* TaNb7 (I4/mmm), neutral Nb vacancy (site 1 of 3), supercell size: 32 atoms, chemical potential limit: Ta-rich: PBEsol energy of formation 3.1 eV
* TiNi2Ga (P4/mmm), neutral Ti vacancy, 32-atom cell: r2SCAN D(E) averaged from about 0.4 eV below to about 0.4 eV above E_F 0.699 states/eV per atom
* VO2 (Cmcm), (1 1 0) face, film 9.3 angstroms in thickness: PET-OMat-S (machine-learned potential) surface energy γ 1.3 J/m2
* CoSeBr (C2/m), two-dimensional crystal, layer count 1: HSE06 electron affinity 4.2 eV
* AgInSn (F-43m), Ga substituting for In, sublattice concentration 1/8: r2SCAN substitutional energy 0.3 eV
* Rh4CoAl5 (P4/mmm), (1 1 0) face, film 8.3 angstroms in thickness: r2SCAN D(E) averaged from about 0.2 eV below to about 0.2 eV above E_F 0.379 states/eV per atom, spin polarisation near the Fermi level -22.70 %, largest single-site spin moment (m_max) 1.154 μ_B
* InGa4AlSb6 (Cm), (0 1 0) face, film 13.1 angstroms in thickness: HISS+SOC (remark: doubtful: it includes the strain energy of another functional's geometry) surface energy γ 0.5 J/m2
* NaSr3PbB3N6 (R-3m): HSE06 formation energy -0.8 eV/atom